First-principles data

bare monoclinic HfO2(-111), surface Hf atom (bonded to 6 O, and to N of the adsorbate; 0.9 Å below the adsorbate-free surface's top heavy atom; one of 3 alike) beside the adsorbed product of the step Zr(NMe2)4 → Zr(NMe2)3* + NMe2*, coverage 0.76 per nm² | r²SCAN+rVV10 (remark: the product may have lower forms) | shortest Hf–O bond length: 2.03 angstrom | longest Hf–O bond length: 2.36 angstrom | interatomic distance of the Hf-N bond (substrate to adsorbate): 2.31 angstrom
Si–Si bond oxidation in Si(SiH3)(OH)2-SiH3 (Si cluster model) by aqueous HO2⁻, no further explicit waters, etchant at 1 mol/L, multistep oxidation | DLPNO-CCSD(T)/CBS//B3LYP-D4 plus ωB97M-V/SMD solvation (remark: this method missed its lab check; the change with temperature is unreliable; with so few waters the barrier may be far off) | log10(k_Eyring/s⁻¹) per bond at 80 °C with 1 mol/L etchant: 8.2
zirconium nitride (space group Fm-3m), B in an interstitial position (B_i), B takes a site of N and pushes that atom out, under 1 bar each of B2H6 and H2, if no compound forms | RPBE on rescaled r²SCAN geometries (remark: not checked against measurements) | base-10 logarithm of the solid solubility of boron at 100 °C in atoms per matrix atom: -39.9 | base-10 logarithm of the solid solubility of boron at 400 °C in atoms per matrix atom: -19.6 | base-10 logarithm of the solid solubility of boron at 800 °C in atoms per matrix atom: -10.1
gaseous GeH2(NMe3), name: dihydrido(trimethylamine)germanium | binary-encounter-Bethe (BEB) theory on G0W0 levels//ωB97X-D3(BJ) (remark: not checked against measurements) | electron kinetic energy at the ionisation cross-section peak (E_peak): 65 eV
adsorbed CHOH on the ruthenium (0001) surface already bearing 1.9 methylcyclopentadienyl groups per square nanometer, 1.59 nm² cell | r²SCAN+rVV10//rev-vdW-DF2 (remark: the same calculation in rev-vdW-DF2 missed its lab check on clean surfaces; an adsorbed state may be short-lived; the clean surface's cell may differ in width) | ΔE_ads relative to the clean surface (positive = weaker adsorption): 0.08 eV
amorphous Hf2Si2O5N2 network, reaction Si-O + H2 → Si-H + H-O of one molecule with one Si-O bond, at one 1.64 Å bond picked for a low transition state, with the attacked Si bonded to 3 O and 1 N, and the leaving O to 1 Si and 2 Hf at angles of 90° and 138° to the bond, in the product | r²SCAN+rVV10 (remark: a learned potential made the glass; other bonds change too; the attacked bond doesn't fully break) | distance between the attacked Si and the leaving O: 1.78 angstrom | distance between the attacked Si and the attacking H of the molecule: 1.60 angstrom | distance between the attacking H of the molecule and the transferred H: 2.13 angstrom | O···H distance (leaving atom to transferred atom): 0.97 angstrom
reaction CoCp2(g) + 2 SiH3CH3(g) → CoSi2(s) + 6 C2H2(g) + 5 H2(g) | ωB97M-V with measured sublimation enthalpies and rev-vdW-DF2's formation energy of the solid (remark: this method missed its lab check) | heat of reaction at 298 K (ΔH): 10.77 eV
MeOH adsorbed on AlN(0001), with OH on three in four of the top Al atoms and H2O on the rest, coverage 1.00 per nm², intact | r²SCAN+rVV10 (remark: the slab has an unscreened polarization field; the surface is metastable, as it has a lower form) | shortest O-H···O hydrogen bond length, from surface H to acceptor O: 1.44 angstrom | largest change in O-H bond length on adsorption: 0.058 angstrom | largest change in C-O bond length on adsorption: 0.007 angstrom | largest change in C-H bond length on adsorption: -0.003 angstrom
an extra Co atom in hydrogenated amorphous silicon carbonitride (SiCN:H) with 21% H, charge 0, mean over cells | r²SCAN+rVV10 on r²SCAN geometries (remark: not checked against measurements; the glass is a bond-switching model; the guest binds to a flaw of the glass in some cells; charge or spin leaves the guest in some cells; an electronic state is unsure) | diffusion barrier for 10 Å of travel starting at the global-minimum site: 2.52 eV
ZrO2(-111) (monoclinic, hydroxylated, bridging OH at 4.5 nm⁻²), Br atom (in Br3Zr; bonded to Zr, and to Zr of the surface; accepting an H bond from O) of the adsorbed product of the step O-H* + ZrBr4 → O-ZrBr3* + HBr, coverage 0.75 per nm² | r²SCAN ΔSCF on r²SCAN+rVV10 geometries (remark: not checked against measurements; the product may have lower forms) | chemical shift ΔEb of the bromine 3d5/2 binding energy relative to bromine bonded to zirconium in ZrBr4 vapour: -2.50 eV | initial-state contribution to the bromine 3d5/2 chemical shift from bromine bonded to zirconium in ZrBr4 vapour: -1.39 eV | final-state relaxation contribution to the Br 3d5/2 chemical shift from bromine bonded to zirconium in the free ZrBr4 molecule: -1.11 eV
diamond (carbon), native C interstitial adjacent to a substitutional Sn dopant (C_i–Sn_C), charge +1, Cs symmetry, local vibrational mode: the 3rd highest of 4 found about its light atoms, mostly of atoms other than the defect's C | r²SCAN (remark: the defect has a further local mode, which wasn't calculated) | harmonic vibrational wavenumber: 1412 cm^-1
stibnite antimony trisulfide (space group Pnma), Au in an interstitial position (Au_i) | r²SCAN+rVV10 with HSE06 band edges (remark: a lower state may be missing; such peaks were too low in GaN) | luminescence band maximum for radiative capture of a hole by the defect with charge -1: 0.60 eV
a-In–Ga–Zn–O with cation ratio In:Ga:Zn = 1:1:4, Ga atom (bonded to 4 O; 3.89 Å from the defect) at interstitial H (charge +1; as a hydroxyl; nearest metals Zn at 2.4 Å, Zn at 2.5 Å, Zn at 2.5 Å, Zn at 2.7 Å and In at 3.2 Å) | r²SCAN (remark: not checked against measurements; a learned potential made the glass; without the cell's charged background, about 0.2 eV higher per unit of positive charge; with the core hole its sign may differ) | initial-state chemical shift of the Ga 1s binding energy from its mean in the defect-free film: 0.14 eV | Ga 1s BE shift (initial state only, same atom, defective minus pristine): 0.04 eV
amorphous SnO2 network, reaction Sn-O + H2 → Sn-H + H-O of one molecule with one Sn-O bond, at one 2.03 Å bond picked as typical, with the attacked Sn bonded to 6 O, and the leaving O to 3 Sn at angles of 107° and 127° to the bond | transition-state theory on r²SCAN+rVV10 (remark: not checked against measurements; a learned potential made the glass; may be several orders of magnitude too high; the search is unsure in glasses with a metal; reducing the cations instead may be far more favourable; the attacked bond doesn't fully break; no tunnelling or back reaction) | intrinsic rate constant at 25 °C with the molecule in place at the bond (log10 of the value in s⁻¹): -15.6 | log10(r/s⁻¹) for the per-bond rate r at 25 °C and an equilibrium gas pressure of 1 bar: -29.6
Al2SbAs (space group P-4m2), W in an interstitial position (W_i), an ordered alloy | DD-RSH-CAM (remark: a lower state may be missing; spin-orbit coupling matters here, and is left out; less sure for a partly filled d or f shell; a charge may not be stable; this method missed its lab check) | (2+/+) double donor level above the valence band: 0.29 eV | (2+/+) double donor level below the conduction band: 1.14 eV
reaction of HfF4 with HBr to form HfBrF3 and HF in the gas phase | transition-state theory with Eckart tunneling on ωB97M-V//ωB97X-D3(BJ) (remark: this method missed its lab check on rates) | common logarithm of the limiting high-pressure reaction probability per collision at 100 °C: -5.6 | common logarithm of the limiting high-pressure reaction probability per collision at 200 °C: -5.1 | common logarithm of the limiting high-pressure reaction probability per collision at 300 °C: -4.8 | common logarithm of the limiting high-pressure reaction probability per collision at 400 °C: -4.5
shorted metal-ferroelectric-metal structure of Pca2_1 HfO2(001) with W(110) as top and bottom electrodes, 8 cation planes thick, bcc W strained to fit the film, abrupt single-domain model, polarization counted from cubic fluorite, with 1/2 O added and 1/2 H added for each outermost cation at its top interface, polarized away from the top interface, planes counted from the interface that the polarization points away from | r²SCAN+rVV10 (remark: not checked against measurements) | layer-averaged cation Bader charge (cation layer 1): 2.61 e | layer-averaged cation Bader charge (cation layer 2): 2.65 e | layer-averaged cation Bader charge (cation layer 3): 2.65 e | layer-averaged cation Bader charge (cation layer 4): 2.65 e | layer-averaged cation Bader charge (cation layer 5): 2.66 e | layer-averaged cation Bader charge (cation layer 6): 2.66 e
reaction Zr(cyclo[CCHCHCHCH])(N(CH3)2)3* → Zr(N(CH3)2)3* + cyclo[CCHCHCHCH]* on Al-terminated D023-ZrAl3(110) | rev-vdW-DF2 (remark: this method puts whole depositions too far uphill) | reaction energy E_rxn, non-interacting separate adsorbates: 0.06 eV
amorphous InGaZnO4 with 6.9 OH per nm², band of the Al-Cl stretch of Cl bonded to Al (one mode per cell) at the reacting site before the step O-H* + O-AlCl2* → (O)2AlCl* + HCl (earlier: AlCl3 monomer binds at O-H and loses Cl as HCl), 1.2 nm² cell | rev-vdW-DF2 (remark: one small patch, and a learned potential made the glass; other bonds also changed, which the equation doesn't show) | mean internuclear distance r of the bonds taking part in the stretch: 2.110 angstrom
HfF4(-111), ligand transfer F* + SiCl2(CH3)2 → Cl* + SiFCl(CH3)2, which hands Cl to a top Hf atom (originally bonded to 6 F), 1.78 nm² cell | r²SCAN+rVV10 (remark: not checked against measurements) | E(most strongly bound state found) − E(separated reactants): -1.02 eV | ΔE_rxn from the most strongly bound state found to the separated products: 0.75 eV
Al4Sb3As (space group P-43m), Ta dopant on an Al site (TaAl), an ordered alloy | r²SCAN+rVV10 with HSE06 band edges | zero-phonon line for electron capture in charge state +1: 0.86 eV | E_rel (e⁻ capture at q = +1): 0.08 eV | PL FWHM (300 K, electron capture, initial charge +1): 0.15 eV
O vacancy near the monoclinic-ZrO2(001)/amorphous-SiO2 interface, 5.9 Å into the monoclinic ZrO2 from interface 2, at a site bonded to 3 Zr | r²SCAN (remark: one site in one model; the same calculation in HSE06 missed its lab check) | Et − EV (+2/+1, m-ZrO2): 3.01 eV | Et − EV (+1/0, m-ZrO2): 3.45 eV
V_O–2F complex near the Al2O3/Al0.25Ga0.75N(0001) interface, 0.8 Å into the amorphous Al2O3 from interface 1, the Ga face, (0001), of Al0.25Ga0.75N against Al2O3 | HSE (remark: one site in one model; a nearby site is lower; a lower state of another sort isn't counted; a lower structure may be missing; not checked against measurements) | Eb(2 F), free-atom reference, positive if bound, EF at EV(Al0.25Ga0.75N): 5.23 eV | E_bind (positive = bound) referenced to 2 F atoms in vacuum, EF = (E_VBM + E_CBM)/2 of Al0.25Ga0.75N: 8.95 eV
unsaturated bond on a Ga atom bonded to three N atoms, close to the interface of SiO2 on the polar faces of GaN, 0.7 Å into the GaN from interface 1, the Ga face, (0001), of GaN against SiO2, total charge 0, reaction: among the atoms of Ga-F + H2O, a step that breaks Ga-O, Ga-F and O-H and forms Ga-O, Ga-O and F-H | HISS + transition-state theory with a kT/h prefactor (remark: one path at one site in one model; a more direct path may be much lower; an end point may not be fully relaxed; may include a change elsewhere in the stack; not checked against measurements) | log10 of the ZPE-corrected forward rate constant in s⁻¹ at 125 °C: -6.7 | log10 of the ZPE-corrected forward rate constant in s⁻¹ at 400 °C: 1.6